Simulation summary

B2Al2NP3 in P3m1 by DFT-PBEsol -> Debye temperature from elastic constants 696.6 K
orthorhombic BaSeBr in Immm, lattice parameters set to BaSBr values by DFT-PBEsol -> Debye temperature from elastic constants 117.9 K